Computed values

According to r2SCAN+D3(BJ), Te substituting for S (TeS) (site 3 of 3) in ordered GaSe0.625S0.375 [P3m1] (1/9 substitution) has an a-axis lattice constant of 3.709 angstrom, a unit-cell edge length c of 32.03 angstrom, an average of the 3 shortest interatomic distances from the doping site of 2.628 angstrom and a ΔV_atom/V_atom of 1.788 %. At the DFT (PBE) level, ordered Ba0.5Sr0.5F2 [R-3m] shows an a-axis lattice constant of 4.297 angstrom, a unit-cell edge length c of 21.00 angstrom, a density ρ of 4.465 g/cm3, an average nearest-neighbor distance of 2.573 angstrom and a shortest interatomic distance of 2.522 angstrom.